DFT results

Task: estimate the hybrid DFT (HSE06) result for Fr2EuF4 (space group I4/mmm).
Answer: calculated minimum direct band gap 1.06 eV

Q: What does r2SCAN+rVV10 give for C27H34N6RuSi3 (space group R3)?
A: The bulk modulus B0 is 9 GPa.

Task: estimate the DFT (r2SCAN) result for KAmW2O8 (space group C2/m).
Answer: average partial charge on potassium by Bader partitioning 0.88 e, average partial charge on americium by Bader partitioning 2.26 e, average partial charge on tungsten by Bader partitioning 3.06 e and average partial charge on oxygen by Bader partitioning -1.16 e

Task: estimate the r2SCAN+rVV10 result for C8H3ClN4S4 (space group P21/c).
Answer: enthalpy of formation 0.28 eV/atom

Task: estimate the DFT (r2SCAN) result for CsCl-type LaMg.
Answer: reflectance at 450 nm 58 %, reflectance at 550 nm 56 %, reflectance at 633 nm 65 % and reflectance at 650 nm 65 %

Task: estimate the r2SCAN+rVV10 result for La4BiSb2Se (space group P2/m).
Answer: Fermi-level DOS projected onto La 5d orbitals (per eV per La atom) 0.44, Fermi-level DOS projected onto La 4f orbitals (per eV per La atom) 0.069, Fermi-level DOS projected onto Bi 6s orbitals (per eV per Bi atom) 0.001, Fermi-level DOS projected onto Bi 6p orbitals (per eV per Bi atom) 0.083, Fermi-level DOS projected onto Sb 5s orbitals (per eV per Sb atom) 0.001 and Fermi-level DOS projected onto Sb 5p orbitals (per eV per Sb atom) 0.067

Task: estimate the DFT (r2SCAN) result for CaPdPtIn (space group F-43m).
Answer: real part ε1 of the complex permittivity for 633 nm light -10 and ε″(633 nm) 7.8

Q: What does DFT (r2SCAN) give for PaNiRh2 (space group P4/mmm)?
A: The interband ε2 averaged over 800–2500 nm is 16.